{"compound": "Co5ZrB2", "space_group": "Immm, No. 71", "method": "r²SCAN", "DOS at the Fermi level [per eV per atom]": 0.59}
{"compound": "AlCu2Mg", "space_group": "Fm-3m, No. 225", "method": "r²SCAN", "DOS at the Fermi level [per eV per atom]": 0.22}